We ran ωB97X-D3(BJ) on gaseous HfCl(NH3) (name: amminechlorohafnium) and found that its zero point energy (ZPE) is 1.026 eV, its lowest vibrational frequency in the harmonic approximation is 17 cm-1 and its highest harmonic vibrational frequency is 3549 cm-1.
We ran ωB97X-D3(BJ) on gaseous MoF5(NCO) (name: pentafluoro(isocyanato)molybdenum) and found that its zero point energy (ZPE) is 0.709 eV.
We ran ωB97X-D3(BJ) on gaseous LaMe3⁺ (doublet, cation of: trimethyllanthanum) and found that its zero point energy (ZPE) is 2.673 eV.
We ran ωB97X-D3(BJ) on gaseous CH2OH⁺ (singlet, cation of: hydroxymethyl radical) and found that its zero point energy (ZPE) is 1.112 eV, its lowest vibrational frequency in the harmonic approximation is 1024 cm-1 and its highest harmonic vibrational frequency is 3622 cm-1.
When gaseous ZnCl(NEt2) (name: chloro(diethylamido)zinc) is calculated with ωB97X-D3(BJ), the zero point energy (ZPE) is 3.815 eV.
When gaseous MoH2F3⁻ (triplet, anion of: trifluorodihydridomolybdenum) is calculated with ωB97X-D3(BJ), the zero point energy (ZPE) is 0.484 eV, the lowest vibrational frequency in the harmonic approximation is 74 cm-1 and the highest harmonic vibrational frequency is 1965 cm-1.
We ran ωB97X-D3(BJ) on gaseous CoHF2 (name: difluorohydridocobalt) and found that its zero point energy (ZPE) is 0.278 eV.
When gaseous AlCl2(NH2)⁻ (doublet, anion of: amidodichloroaluminium) is calculated with ωB97X-D3(BJ), the zero point energy (ZPE) is 0.736 eV, the lowest vibrational frequency in the harmonic approximation is 73 cm-1 and the highest harmonic vibrational frequency is 3665 cm-1.
When gaseous InClI2⁻ (doublet, anion of: chlorodiiodoindium) is calculated with ωB97X-D3(BJ), the zero point energy (ZPE) is 0.052 eV.
When gaseous TiCl3(OiPr)⁻ (doublet, anion of: trichloro(isopropoxo)titanium) is calculated with ωB97X-D3(BJ), the zero point energy (ZPE) is 2.775 eV.
When gaseous GeCl3 (name: trichlorogermyl radical) is calculated with ωB97X-D3(BJ), the zero point energy (ZPE) is 0.107 eV.
We ran ωB97X-D3(BJ) on gaseous Co(CO)(NO)(SMe2)⁺ (doublet, cation of: carbonyl(dimethyl sulfide)(nitrosyl)cobalt) and found that its zero point energy (ZPE) is 2.532 eV.